formula, space group, case, method, remark, result
Ca2TiSnSi2O10, P-1, "N on O's site, site 2i at 0.1 0.68 0.87", r2SCAN with HSE06 band edges, further charges may be stable, "spectral width of the emission at T = 300 K (e⁻ capture, initial q = 0) 0.81 eV"
Gd5Y3O12, I2_12_12_1, "(011) facet, O-terminated, with GdO beneath, from the bulk band edges", HSE06, -, electron affinity (EA) 0.49 eV
Li2PdO2, Immm, fluorine incorporated on the oxygen sublattice, HSE06, -, trap level Et − Ev (+1/0) 1.86 eV; trap depth Ec − Et (+1/0) 1.34 eV; trap level Et − Ev (0/-1) 2.42 eV; trap depth Ec − Et (0/-1) 0.78 eV
Cs4TlSbCl12, I4_1/amd, "(110) facet, terminated by half a plane of Cl, with 2 Cl, 2 Cs, TlSbCl4, 2 Cs, 2 Cl and 4 Cl beneath", r2SCAN+rVV10, -, "Cl surface-atom displacement along the outward normal, referenced to the slab center -0.03 Å"
MgGeTeO6, P-31c, tellurium-site vacancy, r2SCAN with HSE06 band edges, further charges may be stable, trap level Et − Ev (+3/+2) 1.22 eV; trap depth Ec − Et (+3/+2) 3.51 eV; trap level Et − Ev (+2/+1) 1.50 eV; trap depth Ec − Et (+2/+1) 3.22 eV; trap level Et − Ev (+1/0) 1.96 eV; trap depth Ec − Et (+1/0) 2.77 eV
Mg2InPN4, Pmn2_1, "indium-on-nitrogen antisite defect, 4b position, fractional coordinates 0.21, 0.82, 0.1", DD-RSH-CAM, further charges may be stable, trap level Et − Ev (+4/+3) 1.74 eV; trap depth Ec − Et (+4/+3) 2.16 eV; trap level Et − Ev (+3/+2) 1.88 eV; trap depth Ec − Et (+3/+2) 2.02 eV; trap level Et − Ev (+2/+1) 2.80 eV; trap depth Ec − Et (+2/+1) 1.10 eV
Cu2InBSe4, I-4, indium-site vacancy, r2SCAN with HSE06 band edges, -, number of unpaired electrons per defect of charge -2 1; number of unpaired electrons per defect of charge -3 0.00
C15 ZrZn2, Fd-3m, "(100) facet, terminated by 2 Zn, with Zr beneath and, on the other side, Zr-terminated, with 2 Zn beneath", r2SCAN, -, average surface energy 1.83 J m-2; directionally averaged mean tensile surface stress f 1.6 N/m
Na3GeTe3, P21/c, "(010) surface, ending in Na over Te and Na, from the bulk band edges", HSE06, -, electron affinity (EA) 2.69 eV
Gd2Cu(SO4)2(TeO3)2, P-1, "(001) facet, Gd-terminated, with O beneath", r2SCAN, -, atom-projected moment m of the Gd atoms closest to the surface 6.85 μB; atom-projected moment m of the Cu atoms closest to the surface 0.68 μB
TiRu4Al3, I4/mmm, "(101) facet, terminated by half a plane of Ru, with Ti beneath", r2SCAN, -, workfunction 4.07 eV
Ba2NiPt, R3m, -, r2SCAN+rVV10, -, magnitude of the spin contribution to the nickel magnetic moment in the presence of SOC 0.37 μB; total spin mag. moment incl. SO coupling 0.16 μB per formula unit
calcium ferrite-type CaAl2O4, Pnma, "calcium hopping between interstitial positions, ion charge: 2, path: the easiest", r2SCAN on a learned potential's paths, -, migration energy barrier 2.73 eV
LiSCN, Pnma, "(111) facet, terminated by half a plane of N, with C beneath", r2SCAN, -, mean of the two principal surface stresses (tension positive) 0.1 N/m
ScPSe3S, P-1, "chromium incorporated on the scandium sublattice, growth conditions giving the lowest defect formation energy", r2SCAN+rVV10 with HSE06 band edges, -, energy of formation for net charge +2 with the electron chemical potential at the VBM 0.69 eV; energy of formation for net charge +1 with the electron chemical potential at the VBM 0.30 eV; energy of formation for net charge 0 with the electron chemical potential at the VBM 0.58 eV
CsSm(CO3)2, C2/c, interstitial hydrogen atom, r2SCAN with HSE06 band edges, 4f levels left out, trap level Et − Ev (+1/-1) 3.67 eV; trap depth Ec − Et (+1/-1) 2.38 eV